Simulation summary

[PBEsol on HSE06 geometries] aluminum nitride, Na_Al center, defect charge +1, electron spin 3/2, point symmetry close to C_3v: integrated spin density summed over all Al sites = 0.05 electrons, integrated spin density summed over all N sites = 2.87 electrons, integrated spin density summed over all Na sites = 0.08 electrons
[r2SCAN on HSE06 geometries] monoclinic HfO2 (P21/c), Al on Hf's site next to Nb on Hf's site, charge +1, spin 1/2, about C1 symmetry (remark: a lower, rearranged state exists): integrated spin density summed over all Al sites = -0.01 electrons, integrated spin density summed over all Hf sites = -0.03 electrons, integrated spin density summed over all Nb sites = 0.00 electrons, integrated spin density summed over all O sites = 1.04 electrons
[hybrid DFT (HSE06)] Si2N2O (Cmc21), Al on Si's site next to B on Si's site, charge -1, spin 1/2, about C1 symmetry: integrated spin density summed over all Al sites = 0.00 electrons, integrated spin density summed over all B sites = -0.01 electrons, integrated spin density summed over all N sites = 0.93 electrons, integrated spin density summed over all O sites = 0.07 electrons, integrated spin density summed over all Si sites = 0.01 electrons
[hybrid DFT (HSE06)] alpha-alumina, (Hf_Al–Si_Al) defect complex, spin-1/2 center with charge -1 and roughly C3 symmetry (remark: this charge is never the stable one): integrated spin density summed over all Al sites = 0.04 electrons, integrated spin density summed over all Hf sites = 0.04 electrons, integrated spin density summed over all O sites = 0.43 electrons, integrated spin density summed over all Si sites = 0.48 electrons